{"formula": "amorphous In-Ga-Zn oxide (In:Ga:Zn = 2:1:1)", "case": "Zn atom (bonded to 4 O; 2.56 Å from the defect) at interstitial H (charge -1; as a hydroxyl; nearest metals Ga at 2.3 Å, Ga at 2.4 Å, Zn at 2.6 Å, Zn at 2.6 Å and Zn at 2.6 Å)", "xc": "r²SCAN", "remark": "such values missed their lab check; a learned potential made the glass; it may ionize in a larger cell; metals trap two of the electrons, and in HSE06 such forms are almost never as stable as charge +1; the sign means little, as η is near 1", "⁶⁷Zn NMR quadrupolar coupling parameter C_Q [MHz]": 16.7, "EFG tensor asymmetry": 0.95}
{"formula": "amorphous InGaZnO4 of low density (4.75 g/cm³)", "case": "Zn atom (bonded to 4 O; 2.81 Å from the defect) at an O vacancy (charge +2; the missing O was bonded to 2 In and 1 Zn; nearest metals Zn at 2.4 Å, Zn at 2.8 Å, In at 2.9 Å, Ga at 3.9 Å and Zn at 4.0 Å)", "xc": "LAK on r2SCAN geometries", "remark": "such values missed their lab check; a learned potential made the glass; includes a lasting rearrangement of the glass", "⁶⁷Zn NMR quadrupolar coupling parameter C_Q [MHz]": 25.4}
{"formula": "a-In-Zn-O (cation ratio In:Zn = 5:1)", "case": "Zn atom (bonded to 4 O; 3.73 Å from the defect) at an O vacancy holding two H (charge 0; as two H on metals; the missing O was bonded to 3 In; nearest metals In at 2.0 Å, In at 2.1 Å, In at 2.3 Å, In at 2.8 Å and In at 3.3 Å)", "xc": "LAK on r2SCAN geometries", "remark": "such values missed their lab check; a learned potential made the glass", "⁶⁷Zn NMR quadrupolar coupling parameter C_Q [MHz]": -17.4}
{"formula": "a-In-Zn-O (cation ratio In:Zn = 1:3)", "case": "Zn atom (bonded to 4 O; 3.50 Å from the defect) at an O vacancy holding one H (charge -1; as H on metal; the missing O was bonded to 1 In and 3 Zn; nearest metals Zn at 1.5 Å, Zn at 2.0 Å, Zn at 2.1 Å, In at 2.1 Å and In at 3.5 Å)", "xc": "LAK on r2SCAN geometries", "remark": "such values missed their lab check; a learned potential made the glass; it may ionize in a larger cell; metals trap two of the electrons, and in HSE06 such forms are almost never as stable as charge +1", "⁶⁷Zn NMR quadrupolar coupling parameter C_Q [MHz]": 28.3}
{"formula": "amorphous In-Ga-Zn oxide (In:Ga:Zn = 4:2:3)", "case": "Zn atom (bonded to 4 O at 1.90 to 2.09 Å), defect-free, quenched sample 5", "xc": "r²SCAN", "remark": "such values missed their lab check; a learned potential made the glass", "⁶⁷Zn NMR quadrupolar coupling parameter C_Q [MHz]": -32.4, "EFG tensor asymmetry": 0.66}
{"formula": "amorphous indium gallium zinc oxide with an atomic ratio of In:Ga:Zn = 2:1:2", "case": "Zn atom (bonded to 5 O; to 4 O without the defect; 1.92 Å from the defect) at an O vacancy (charge +2; the missing O was bonded to 2 In, 1 Ga and 1 Zn; nearest metals Zn at 1.9 Å, Ga at 2.0 Å, In at 2.4 Å, In at 2.6 Å and Ga at 3.3 Å)", "xc": "HSE06 on r2SCAN geometries", "remark": "such values missed their lab check; a learned potential made the glass", "⁶⁷Zn NMR quadrupolar coupling parameter C_Q [MHz]": -4.5}
{"formula": "amorphous indium gallium zinc oxide with an atomic ratio of In:Ga:Zn = 2:1:3", "case": "Zn atom (bonded to 4 O at 1.92 to 2.07 Å) (the 3rd highest in coupling of 3 such), defect-free quenched configuration #2", "xc": "r2SCAN with semicore states", "remark": "such values missed their lab check; a learned potential made the glass", "⁶⁷Zn NMR quadrupolar coupling parameter C_Q [MHz]": 16.1}
{"formula": "a-Ga-Zn-O (cation ratio Ga:Zn = 1:5)", "case": "Zn atom (bonded to 3 O; to 4 O without the defect; 2.32 Å from the defect) at an O vacancy (charge +2; the missing O was bonded to 4 Zn; nearest metals Zn at 2.1 Å, Zn at 2.3 Å, Zn at 2.3 Å, Zn at 2.4 Å and Zn at 2.9 Å)", "xc": "HSE06 on r2SCAN geometries", "remark": "such values missed their lab check; a learned potential made the glass", "⁶⁷Zn NMR quadrupolar coupling parameter C_Q [MHz]": 55.6}